Computed values

* TeSe2 (space group P1): r²SCAN+rVV10 calculated smallest valence-to-conduction band separation at the same k-point 0.72 eV, calculated band gap in the presence of spin-orbit coupling 0.59 eV
* EuPS3 (space group P21/c): r²SCAN effective electron mass at 4° to the a* axis 0.62 mₑ, electron effective mass along a direction 4° from [001] 1.9 mₑ, b-axis electron effective mass 3.2 mₑ
* Sc6PdAl5 (space group Cmmm): r²SCAN (remark: metallic, and in good metals electrons carry most of the heat) Pugh ratio (K/G) 2.48, P-wave velocity VP 5.98 km s⁻¹, shear-wave speed cs 3.06 km s⁻¹, vm 3.43 km s⁻¹, Debye temp. 382 K, minimal lattice thermal conductivity (k_min) 0.94 W/m-K
* Fr3FeCl5 (space group I4/mcm): r²SCAN+U+rVV10 Fe-site μ_spin magnitude (incl. SOC) 3.48 μ_B, spin contribution to the total magnetic moment with SOC 4.00 μB per formula unit
* YbMgCd2 (space group Fm-3m): r²SCAN bare conduction-electron plasma energy Ep 4.53 eV, lowest bulk plasmon energy 10.23 eV, localized surface plasmon resonance quality factor −ε1/ε2 at 633 nm 0.27, solar-weighted absorptance of an optically thick sample 32 %, luminous transmittance of a 10 nm thick film 27 %, mean imaginary part of the interband dielectric function from 800 to 2500 nm 51
* Fe3NiP4 (space group Pm): r²SCAN plasma frequency 2.39 eV, root-mean-square Fermi velocity 3.19 ×10⁵ m/s, ρ0 × λ 31.1 ×10⁻¹⁶ Ω m², minimum plasma energy ħω_p 2.20 eV, Drude plasma energy (maximum over directions) 2.58 eV, ρλ along the most favorable axis 28.4 ×10⁻¹⁶ Ω m²
* FeUO4 (space group Pca21): r²SCAN+U compression modulus 129 GPa
* Ca3Mg4Ga4 (space group Immm): r²SCAN (remark: metallic, and in good metals electrons carry most of the heat) κel at 300 K from the Wiedemann–Franz relation 22 W/m-K, Pugh ratio (K/G) 1.69, P-wave velocity VP 4.97 km s⁻¹, shear-wave speed cs 2.86 km s⁻¹, vm 3.17 km s⁻¹, Debye temp. 330 K, minimal lattice thermal conductivity (k_min) 0.72 W/m-K
* La4RuAg3 (space group P4/mmm): r²SCAN La 5d contribution to N(EF) in states per eV per La atom 1.07, La 4f contribution to N(EF) in states per eV per La atom 0.11, Ru 4d contribution to N(EF) in states per eV per Ru atom 0.53, Ag 4d contribution to N(EF) in states per eV per Ag atom 0.078
* Li2MgH4 (space group Pbam): r²SCAN density of states effective mass for electrons 0.76 mₑ, NC (300 K) 1.7e+19 cm⁻³, energy offset of the second conduction band from the first 0.54 eV, effective mass of holes 0.85 mₑ, hole DOS mass mdh 0.95 mₑ, valence-band effective DOS at 300 K 2.3e+19 cm⁻³
* C14H17Cl3CuN2O2 (space group P-1): r²SCAN+rVV10 calculated band gap Eg 1.38 eV
* K8As2Se (space group Immm): r²SCAN+rVV10 conduction-band effective mass along a 0.21 mₑ, electron effective mass along [001] 0.22 mₑ, b-axis electron effective mass 0.23 mₑ
* Ba3Ca3Mo2N8 (space group P212121): HSE calculated smallest valence-to-conduction band separation at the same k-point 3.30 eV, calculated band gap in the presence of spin-orbit coupling 3.29 eV
* Ti4AlGe7 (space group I-4m2): r²SCAN plasma frequency 2.31 eV, root-mean-square Fermi velocity 3.83 ×10⁵ m/s, ρ0 × λ 37.2 ×10⁻¹⁶ Ω m², minimum plasma energy ħω_p 1.40 eV, Drude plasma energy (maximum over directions) 2.65 eV, ρλ along the most favorable axis 28.4 ×10⁻¹⁶ Ω m²
* K2ReOCl5 (space group Pnma): r²SCAN+rVV10 ⟨q_Bader⟩(K) 0.87 e, ⟨q_Bader⟩(Re) 2.08 e, ⟨q_Bader⟩(O) -0.73 e, ⟨q_Bader⟩(Cl) -0.62 e
* Mg2CuAgBi2 (space group Pm): r²SCAN Cu 3d contribution to N(EF) in states per eV per Cu atom 0.060, Ag 4d contribution to N(EF) in states per eV per Ag atom 0.034, Bi 6s contribution to N(EF) in states per eV per Bi atom 0.013, Bi 6p contribution to N(EF) in states per eV per Bi atom 0.22